DFT results

| Compound | System | Functional | Remark | Molecular E_ads, negative for exothermic adsorption [eV] |
|---|---|---|---|---|
| a-SiO2 with a surface OH coverage of 4.1 per nm² | H2 adsorbed on a full inhibitor layer of pivalic acid (bound by tBuCOOH + OH* → C5H9O2* + H2O; 2.8 per nm²), 1.45 nm² surface unit cell | rev-vdW-DF2//r2SCAN+rVV10 | r2SCAN+rVV10 missed its lab check on layers' densities and losses; one patch of a glass that a learned potential made; the slab has a lower form | -0.13 |